one In atom on free-standing monolayer 1H-MoS2 with Nb in place of one Mo
functional: RPBE on r²SCAN+rVV10 geometries
remark: not checked against measurements
barrier to pass through the sheet from where it lands: 8.41 eV

amorphous In-Ga-Zn-O (In:Ga:Zn = 1:3:2), O vacancy (charge +1; the missing O was bonded to 2 Ga and 2 Zn; nearest metals Zn at 1.4 Å, Ga at 1.8 Å, Zn at 2.3 Å, Ga at 2.3 Å and Ga at 3.4 Å)
functional: DFT (r2SCAN)
remark: not checked against measurements; a learned potential made the glass; this form is never the stable one in HSE06
standard deviation of the whole ESR pattern from In, Ga and H hyperfine splittings: 90.2 mT
standard deviation of the whole ESR pattern from In, Ga and H hyperfine splittings (without the nucleus that adds most): 6.9 mT
participation ratio of the spin (as a share of a cell of about 170 atoms): 0.039

decomposition of chemisorbed or physisorbed Ti(NH)Cl3 to surface-bound TiNCl3 and H on N/Ti-terminated TiN(100)
functional: r²SCAN+rVV10//rev-vdW-DF2
remark: the same calculation in rev-vdW-DF2 missed its lab check
activation barrier from the adsorbed reactant: 1.57 eV

Hf2Si2O5N2 in the amorphous state, reaction Hf-N + HF → Hf-F + H-N of one molecule with one Hf-N bond, at one 2.33 Å bond picked for a low transition state, with the attacked Hf bonded to 3 N and 2 O, and the leaving N to 2 Si and 2 Hf at angles of 85°, 87° and 141° to the bond
functional: r²SCAN+rVV10
remark: a learned potential made the glass; other bonds change too; the molecule falls apart with no barrier; the attacked bond doesn't fully break
zero-point correction to the reaction energy (from the free gas and the empty glass): 0.12 eV

clean α-Al2O3(0001) slab, C atom (in C3H5O2; bonded to 2 H and 2 C) of reacted EtCOOH (split into C3H5O2 (on Al) and H (on O)), coverage 0.73 per nm²
functional: r²SCAN+rVV10
remark: other products may be lower
bond length C-H: 1.09 Å
shortest bond length C-C: 1.50 Å
longest bond length C-C: 1.52 Å
height above the adsorbate-free surface's top heavy atom: 4.4 Å

Si0.5Ge0.5(100)(2×1) with two Cl per dimer (one on each atom), etch step (*Ge)2(*SiCl)GeCl + HCl(g) → (*Ge)(*SiCl)GeCl2 + *GeH (HCl breaking the Ge-Ge back bond), at the Ge that starts bonded to Cl at 2.16, Ge at 2.44, Ge at 2.45 and Si at 2.47 Å, whose 2.45 Å bond breaks, 1.22 nm² cell
functional: RPBE//r²SCAN+rVV10
remark: r2SCAN+rVV10 missed its lab check on barriers; a lower path may exist; one random arrangement of the alloy
activation barrier (from the adsorbed state): 2.15 eV
transition-state energy (relative to the separated reactants): 2.21 eV
reverse barrier: 1.17 eV
overall barrier (largest rise from any state to a later one): 2.21 eV

interstitial O2 in amorphous InGaZnO_x (In:Ga:Zn = 3:2:1), charge -1, as a superoxide ion, with O bonded to Ga at 2.07 Å, In at 2.37 Å, and O bonded to In at 2.53 Å
functional: DFT (r2SCAN)
remark: a learned potential made the glass
O-O bond length: 1.326 Å
highest harmonic wavenumber of the defect's atoms, with the host held: 1152 cm-1
mean Bader charge of that O: -0.40 e

gas-phase dissociative electron attachment e⁻ + SnCl3(OMe) → SnCl2(OMe) + Cl⁻
functional: B2GP-PLYP-D3(BJ)//ωB97X-D3(BJ)
remark: not checked against measurements
thermochemical threshold energy at 0 K: 0.02 eV

V_O in a-In-Ga-Zn-O (In:Ga:Zn = 2:1:2), Fermi level at the conduction band minimum, against ½O2
functional: HSE06 (relaxed in HSE06)
remark: a learned potential made the glass; not checked against measurements
standard deviation over sites of the formation energy (charge +2): 0.65 eV

face-centred cubic Ir(111) / Si / face-centred cubic Ir(111) stack with Si at 3.5 × 10¹⁴ cm⁻², listed from the bottom up, close-packed rows parallel, the two leads aligned
functional: PBEsol + Landauer transport
remark: the same calculation in r2SCAN missed its lab check on sharp joins of pure metals; an idealized interface
specific resistance: 0.306 fΩ m²
mean electron reflection probability: 36.7 %
Landauer conductance per area: 1.199 ×10¹⁵ S/m²

InGaZnO4 in the amorphous state, O atom (bonded to 2 In, 1 Ga and 1 Zn; 2.92 Å from the defect) at an O vacancy holding one H (charge +1; as H on metal; the missing O was bonded to 3 In and 1 Ga; nearest metals In at 2.2 Å, Ga at 2.3 Å, In at 2.3 Å, In at 2.7 Å and Ga at 3.6 Å)
functional: DFT (r2SCAN)
remark: such values missed their lab check; a learned potential made the glass
quadrupole coupling C_Q of ¹⁷O: -3.48 MHz
field-gradient asymmetry η: 0.37

gas-phase DEA pathway of Mo(OH)4 with Mo(OH)3⁻ as the ionic fragment and OH as the neutral fragment
functional: CCSD(T)//ωB97X-D3(BJ)
remark: not checked against measurements; spin-contaminated
thermochemical threshold energy at 0 K: 2.73 eV

dissociative electron capture by gaseous CCl2Br to give CCl2 + Br⁻
functional: CCSD(T)//ωB97X-D3(BJ)
remark: not checked against measurements
thermochemical threshold energy at 0 K: -1.14 eV

the transition state of the gas-phase silylation MoOCl4 + SiH4 → MoO(SiH3)Cl3 + HCl, singlet path
functional: ωB97X-V
H-Cl distance (forming bond): 1.70 Å
H-Cl Mayer bond order (forming bond): 0.31

rutile TiO2 (P42/mnm), vacancy–aluminum complex (V(O)–Al(Ti)), charge 0, spin 1/2, about C1 symmetry, nucleus: Al with 5 O at 1.76 to 1.95 Å, part of the defect, 2.87 Å from the atom with the most spin
functional: PBEsol on HSE06 geometries
remark: the isotropic part lacks core polarization
isotropic ²⁷Al hyperfine coupling a: 14.2 MHz
axial ²⁷Al hyperfine coupling b (A∥ = a + 2b): 0.33 MHz

Sn_W in free-standing monolayer 2H-WS2
functional: rev-vdW-DF2
remark: such values missed their lab check
transition level above valence band (-1/-2): 1.89 eV
transition level below conduction band (-1/-2): -0.03 eV
transition level relative to the vacuum level (-1/-2): -4.04 eV

single Cu adatom on Mo(110) with Zn in a quarter of its top layer
functional: r²SCAN+rVV10
remark: the added element's arrangement is assumed
distance to the nearest Zn atom (at the easiest hop's saddle): 2.34 Å
height above the clean surface's outermost atom (at the easiest hop's saddle): 1.73 Å
Bader charge (at the easiest hop's saddle): -0.19 e
magnitude of its Hirshfeld spin moment (at the easiest hop's saddle): 0.00 μB

ScAuAl (P-62c), r2SCAN structure
functional: r²SCAN with spin–orbit coupling + Boltzmann transport with a constant mean free path
remark: not checked against measurements
transverse orbital magnetoresistance Δρ/ρ (averaged over three axes, with field times mean free path at 100 T nm): 2.1 %
transverse orbital magnetoresistance Δρ/ρ (averaged over three axes, with field times mean free path at 1000 T nm): 38 %
longitudinal orbital magnetoresistance Δρ/ρ (averaged over three axes, with field times mean free path at 100 T nm): 0.61 %
longitudinal orbital magnetoresistance Δρ/ρ (averaged over three axes, with field times mean free path at 1000 T nm): 8.6 %

clean Ru(0001) surface, C atom (in C9H15Pt; bonded to 3 H and Pt; one of 3 alike) of the adsorbed product of the step Pt(MeCp)Me3 → C9H15Pt* + H* (Pt(MeCp)Me3 dissociates at a C-H bond of the ring's methyl), coverage 0.99 per nm²
functional: r²SCAN ΔSCF on r²SCAN+rVV10 geometries
remark: not checked against measurements; the product may have lower forms; a charge-transfer final state, so the main line may lie higher
core-level C 1s binding-energy shift (relative to C bonded to 3 H and Pt in gaseous Pt(MeCp)Me3, after adding the adsorbate-free surface's work function): 0.21 eV
final-state (screening) part of the C 1s shift (relative to C bonded to 3 H and Pt in gaseous Pt(MeCp)Me3, after adding the adsorbate-free surface's work function): -2.00 eV

amorphous Si3N4 with 4.3 NH2 and 4.3 NH per nm², reaction butanal → C4H8O* (in which the surface's Si-N bond parts), 1.16 nm² cell, gas at 10 Pa
functional: transition-state theory on rev-vdW-DF2//r²SCAN+rVV10
remark: this method missed its lab check on sticking probabilities; its edge-sharing tetrahedra may be unusually reactive; one patch of a glass that a learned potential made; the product can fall back, so it assumes a further step that takes 1 s; the slab has a lower form
log10 of the net rate per site in s⁻¹, ignoring competing reactions (150 °C): -4.2
log10 of the net rate per site in s⁻¹, ignoring competing reactions (250 °C): -3.7
log10 of the net rate per site in s⁻¹, ignoring competing reactions (350 °C): -4.0
log10 of the net rate per site in s⁻¹, ignoring competing reactions (450 °C): -5.4

gaseous Te(CF3)2
functional: PBE0-D3(BJ)
dipole moment: 1.57 D
HOMO energy: -7.39 eV
calculated HOMO-LUMO gap: 5.26 eV
zero-point energy: 73.1 kJ/mol
standard entropy at 298 K: 406 J/(mol K)
harmonic wavenumber of the strongest infrared band: 1198 cm-1

gaseous HfF4(py)⁻, doublet, anion of: tetrafluoro(pyridine)hafnium
functional: ωB97X-D3(BJ)
shortest Hf-F distance (center to ligand): 1.952 Å
longest Hf-F distance (center to ligand): 1.983 Å
Hf-N distance: 2.172 Å
smallest F-Hf-F angle: 92 degrees
largest F-Hf-F angle: 174 degrees
smallest F-Hf-N angle: 87 degrees

wurtzite InN (P63mc), N vacancy, charge +3, no free-carrier scattering, 1e20 defects/cm³
functional: r²SCAN + T-matrix and Boltzmann transport
remark: this method missed its lab check on dopants that give free carriers; the defect's scattering is probably a little low; a lower structure may have been missed; this charge state may not be the stable one
mean phonon-defect scattering rate (0.5 THz): 0.097 ns⁻¹
mean phonon-defect scattering rate (1 THz): 1.8 ns⁻¹
mean phonon-defect scattering rate (1.5 THz): 18 ns⁻¹
mean phonon-defect scattering rate (2 THz): 100 ns⁻¹
mean phonon-defect scattering rate (3 THz): 91 ns⁻¹
mean phonon-defect scattering rate (4 THz): 68 ns⁻¹

cation-codoped polar orthorhombic ZrO2 containing Sc (6.25% of cation sites) and Mo (3.12% of cation sites), stress-free, one quasi-random Zr29Sc2MoO64 cell
functional: hybrid DFT (HSE06)
remark: not checked against measurements
lattice constant a: 5.291 Å
lattice constant b: 5.050 Å
lattice constant c: 5.082 Å

solid Ga(hmds)2(C7H13N)H (C7H13N has SMILES C1CN2CCC1CC2), molecular crystal, space group P-1, 2 formula units per primitive cell
functional: PBE0-D4//rev-vdW-DF2
remark: the same calculation in rev-vdW-DF2 missed its lab check on differences between like compounds
static sublimation energy (no vibrations): 127.9 kJ/mol
sublimation enthalpy at 298 K (estimated as the static energy minus 2RT): 123.0 kJ/mol
D4 dispersion part of the static sublimation energy: 140.6 kJ/mol

CoCl on Co/Si-terminated CoSi(100) with 15.4 preadsorbed Si atoms per nm², 1.56 nm² cell
functional: r²SCAN+rVV10//rev-vdW-DF2
remark: the same calculation in rev-vdW-DF2 missed its lab check on clean surfaces; the surface itself rearranges; the layer rearranges into a higher form than its reference, and a lower one may exist; an adsorbed state may be short-lived; the layer is metastable; the slab's lower magnetic state isn't used
formation energy (against Co(s), HCl(g) and H2(g)): -0.87 eV

hexagonal close-packed Mg
functional: RPBE
remark: not checked against measurements
electron-phonon coupling constant λ: 0.255
transport electron-phonon coupling constant λ_tr (along a): 0.213
transport electron-phonon coupling constant λ_tr (along c): 0.209
logarithmic average phonon energy ω_log: 19.8 meV
experiment: electron–phonon coupling constant 0.35

wurtzite BeO (P63mc), B on O's site
functional: hybrid DFT (HSE06)
remark: this charge state isn't settled
distance from the B atom to its nearest neighbour, Be (charge -3): 1.70 Å
displacement of the B atom from the lattice site (charge -3): 0.23 Å

amorphous In-Ga-Zn-O (In:Ga:Zn = 5:1:6), mean spectrum of 8 random O atoms, defect-free, quenched sample 4, 1 eV broadening, energy scale calibrated to ZnO's measured peak
functional: LAK with a full core hole on r²SCAN geometries
remark: such values missed their lab check; a learned potential made the glass
onset of the O K-edge absorption (where the cross-section reaches 0.25 Mb): 531.56 eV
centroid of the O K-edge absorption (over 528 to 548 eV): 538.40 eV
peak energy of the O K-edge absorption (1st of 2 peaks): 533.4 eV
peak energy of the O K-edge absorption (2nd of 2 peaks): 535.2 eV

epsilon-NiIn (P6/mmm)
functional: RPBE
remark: not checked against measurements
product ρλ of resistivity and mean free path (constant mean free path, along a): 32.8 ×10⁻¹⁶ Ω m²
product ρλ of resistivity and mean free path (constant mean free path, along c): 6.34 ×10⁻¹⁶ Ω m²
product ρλ of resistivity and mean free path (constant mean free path, averaged over directions): 13.7 ×10⁻¹⁶ Ω m²

freestanding (001)-oriented Hf0.5Zr0.5O2 thin film 6 cation layers thick, cut from the ferroelectric orthorhombic Pca2_1 phase, polar axis c, Hf and Zr in alternate planes, with 2 NH3 taken up on each face per 26 Å² cell, faces named by its polarization as cut
functional: r²SCAN on r²SCAN+rVV10 geometries
remark: not checked against measurements; the film left that phase as it relaxed, and what it became depends on the search; sensitive to the arrangement of H
vacuum level at the polarization's positive face minus that at its negative face: -1.18 eV

the gas-phase ion-pair formation e⁻ + RhI4 → RhI3⁺ (rearranged) + I⁻ + e⁻
functional: PBE0-D3(BJ)//ωB97X-D3(BJ)
remark: not checked against measurements; a ground state's spin is unsure
thermochemical threshold energy at 0 K: 7.21 eV